DFT results

Compound; Space group; Functional; Result
Cs2GeSe3; #12; DFT-r2SCAN; average volume per atom 39 A^3/atom
HfSSe; #156; GW (G0W0 from PBE); calculated smallest direct gap 2.473 eV